We ran DFT-r2SCAN on KNaTl$_{2}$I$_{4}$ (potassium sodium thallium iodide) (P2/m) and found that its smallest first-neighbour distance of sodium is 3.339 Å and its maximum first-shell bond length around sodium is 3.354 Å.

We ran DFT-r2SCAN on KNaLi$_{2}$Be$_{4}$P$_{4}$ (C2/m) and found that its smallest first-neighbour distance of sodium is 3.185 Å and its maximum first-shell bond length around sodium is 3.671 Å.